DFT results

r²SCAN run on CoIrSn4 (space group P4/mmm) finished: electric field gradient Vzz at Co = -0.87 ×10²¹ V/m², EFG asymmetry parameter η at the Co site = 0.00, magnitude of the Co quadrupole coupling constant = 8.83 MHz, Co NQR frequency ν_NQR (highest line) = 1.89 MHz, electric field gradient Vzz at Sn = 2.79 ×10²¹ V/m², EFG asymmetry parameter η at the Sn site = 0.63
r²SCAN run on trigonal Ti3VSn2N2 (space group P3m1, #156) finished: electric field gradient Vzz at V = 0.69 ×10²¹ V/m², EFG asymmetry parameter η at the V site = 0.04, magnitude of the V quadrupole coupling constant = 0.872 MHz, V NQR frequency ν_NQR (highest line) = 0.187 MHz
r2SCAN+rVV10 run on NHS2O4F2 (space group P21) finished: electric field gradient Vzz at N = -11.4 ×10²¹ V/m², EFG asymmetry parameter η at the N site = 0.43, magnitude of the N quadrupole coupling constant = 5.63 MHz, N NQR frequency ν_NQR (highest line) = 4.83 MHz, electric field gradient Vzz at H = 3.00 ×10²¹ V/m², EFG asymmetry parameter η at the H site = 0.23
r²SCAN run on orthorhombic Y5MgAu6 (space group Immm, #71) finished: electric field gradient Vzz at Mg = 0.06 ×10²¹ V/m², EFG asymmetry parameter η at the Mg site = 0.38, magnitude of the Mg quadrupole coupling constant = 0.265 MHz, Mg NQR frequency ν_NQR (highest line) = 0.077 MHz
r²SCAN run on SrCa2Zn3 (space group P4/mmm) finished: electric field gradient Vzz at Sr = -2.17 ×10²¹ V/m², EFG asymmetry parameter η at the Sr site = 0.00, magnitude of the Sr quadrupole coupling constant = 16.0 MHz, Sr NQR frequency ν_NQR (highest line) = 2.66 MHz, electric field gradient Vzz at Ca = 0.60 ×10²¹ V/m², EFG asymmetry parameter η at the Ca site = 0.00
r²SCAN run on Zr3TiAu4 (space group P4mm) finished: electric field gradient Vzz at Ti = 2.16 ×10²¹ V/m², EFG asymmetry parameter η at the Ti site = 0.00, magnitude of the Ti quadrupole coupling constant = 12.9 MHz, Ti NQR frequency ν_NQR (highest line) = 2.76 MHz
r2SCAN+rVV10 run on monoclinic PtGa2I6Cl2 (space group C2/m, #12) finished: electric field gradient Vzz at Ga = 7.49 ×10²¹ V/m², EFG asymmetry parameter η at the Ga site = 0.82, magnitude of the Ga quadrupole coupling constant = 31.0 MHz, Ga NQR frequency ν_NQR (highest line) = 17.1 MHz, electric field gradient Vzz at Cl = 19.4 ×10²¹ V/m², EFG asymmetry parameter η at the Cl site = 0.01
r²SCAN run on cubic Ni8IrS8 (space group Fm-3m, #225) finished: electric field gradient Vzz at Ni = -3.70 ×10²¹ V/m², EFG asymmetry parameter η at the Ni site = 0.00, magnitude of the Ni quadrupole coupling constant = 14.5 MHz, Ni NQR frequency ν_NQR (highest line) = 7.25 MHz, electric field gradient Vzz at Ir = 0.00 ×10²¹ V/m²
r²SCAN run on cubic Sc4RhAg (space group F-43m, #216) finished: electric field gradient Vzz at Rh = 8.00 ×10²¹ V/m², EFG asymmetry parameter η at the Rh site = 0.00, electric field gradient Vzz at Ag = -2.82 ×10²¹ V/m², EFG asymmetry parameter η at the Ag site = 0.00
r2SCAN+rVV10 run on Cs3La2PuTe6 (space group C2/m) finished: electric field gradient Vzz at La = 2.50 ×10²¹ V/m², EFG asymmetry parameter η at the La site = 0.04, magnitude of the La quadrupole coupling constant = 12.4 MHz, La NQR frequency ν_NQR (highest line) = 2.67 MHz
r²SCAN run on rhombohedral Ag6Ga (space group R-3, #148) finished: electric field gradient Vzz at Ag = 0.90 ×10²¹ V/m², EFG asymmetry parameter η at the Ag site = 0.60, electric field gradient Vzz at Ga = 4.50 ×10²¹ V/m², EFG asymmetry parameter η at the Ga site = 0.00, magnitude of the Ga quadrupole coupling constant = 18.6 MHz, Ga NQR frequency ν_NQR (highest line) = 9.31 MHz
r²SCAN run on Cs2Li3AlO4 (space group Ibam) finished: electric field gradient Vzz at Cs = -5.53 ×10²¹ V/m², EFG asymmetry parameter η at the Cs site = 0.21, magnitude of the Cs quadrupole coupling constant = 0.458 MHz, Cs NQR frequency ν_NQR (highest line) = 0.098 MHz, electric field gradient Vzz at Al = 2.52 ×10²¹ V/m², EFG asymmetry parameter η at the Al site = 0.02
r²SCAN run on orthorhombic Cs2(O2)(OH) (space group Fmmm, #69) finished: electric field gradient Vzz at H = 4.74 ×10²¹ V/m², EFG asymmetry parameter η at the H site = 0.00, magnitude of the H quadrupole coupling constant = 0.327 MHz, H NQR frequency ν_NQR (highest line) = 0.246 MHz
r2SCAN+rVV10 run on rhombohedral Na2LiAsBr6 (space group R3, #146) finished: electric field gradient Vzz at Li = 0.018 ×10²¹ V/m², EFG asymmetry parameter η at the Li site = 0.00, magnitude of the Li quadrupole coupling constant = 0.017 MHz, Li NQR frequency ν_NQR (highest line) = 0.009 MHz, electric field gradient Vzz at As = -0.28 ×10²¹ V/m², EFG asymmetry parameter η at the As site = 0.00
r2SCAN+rVV10 run on orthorhombic La5PtTe2 (space group Pbam, #55) finished: electric field gradient Vzz at Te = -3.11 ×10²¹ V/m², EFG asymmetry parameter η at the Te site = 0.59
r2SCAN+rVV10 run on orthorhombic Na2S·5H2O (space group Cmcm, #63) finished: electric field gradient Vzz at S = -1.79 ×10²¹ V/m², EFG asymmetry parameter η at the S site = 0.01, magnitude of the S quadrupole coupling constant = 3.00 MHz, S NQR frequency ν_NQR (highest line) = 1.50 MHz
r²SCAN run on tetragonal Hf4VN4 (space group I4/m, #87) finished: electric field gradient Vzz at Hf = -6.44 ×10²¹ V/m², EFG asymmetry parameter η at the Hf site = 0.21, magnitude of the Hf quadrupole coupling constant = 525 MHz, Hf NQR frequency ν_NQR (highest line) = 112 MHz, electric field gradient Vzz at V = -3.11 ×10²¹ V/m², EFG asymmetry parameter η at the V site = 0.00
r²SCAN run on orthorhombic K2CdSn (space group Cmcm, #63) finished: electric field gradient Vzz at K = -1.03 ×10²¹ V/m², EFG asymmetry parameter η at the K site = 0.59, magnitude of the K quadrupole coupling constant = 1.50 MHz, K NQR frequency ν_NQR (highest line) = 0.794 MHz, electric field gradient Vzz at Cd = -24.3 ×10²¹ V/m², EFG asymmetry parameter η at the Cd site = 0.18
r2SCAN+U run on monoclinic Tl2UBr2Cl4 (space group C2/m, #12) finished: electric field gradient Vzz at Cl = 1.92 ×10²¹ V/m², EFG asymmetry parameter η at the Cl site = 0.30, magnitude of the Cl quadrupole coupling constant = 3.80 MHz, Cl NQR frequency ν_NQR (highest line) = 1.93 MHz
r²SCAN run on orthorhombic SmMnSi2 (space group Cmcm, #63) finished: electric field gradient Vzz at Mn = 0.95 ×10²¹ V/m², EFG asymmetry parameter η at the Mn site = 0.36, magnitude of the Mn quadrupole coupling constant = 7.59 MHz, Mn NQR frequency ν_NQR (highest line) = 2.22 MHz
r²SCAN run on trigonal LaPdPt2Ga2 (space group P-3m1, #164) finished: electric field gradient Vzz at La = -10.3 ×10²¹ V/m², EFG asymmetry parameter η at the La site = 0.00, magnitude of the La quadrupole coupling constant = 51.3 MHz, La NQR frequency ν_NQR (highest line) = 11.0 MHz, electric field gradient Vzz at Pd = 1.12 ×10²¹ V/m², EFG asymmetry parameter η at the Pd site = 0.00
r²SCAN run on orthorhombic La3Pd (space group Pnma, #62) finished: electric field gradient Vzz at Pd = 10.5 ×10²¹ V/m², EFG asymmetry parameter η at the Pd site = 0.00, magnitude of the Pd quadrupole coupling constant = 168 MHz, Pd NQR frequency ν_NQR (highest line) = 50.4 MHz
r2SCAN+rVV10 run on monoclinic K2RuBr6 (space group C2/m, #12) finished: electric field gradient Vzz at Ru = 19.5 ×10²¹ V/m², EFG asymmetry parameter η at the Ru site = 0.23, magnitude of the Ru quadrupole coupling constant = 217 MHz, Ru NQR frequency ν_NQR (highest line) = 64.3 MHz
r2SCAN+U run on Ruddlesden–Popper Sr2FeO3F finished: electric field gradient Vzz at Fe = 5.15 ×10²¹ V/m², EFG asymmetry parameter η at the Fe site = 0.00, electric field gradient Vzz at F = -1.04 ×10²¹ V/m², EFG asymmetry parameter η at the F site = 0.00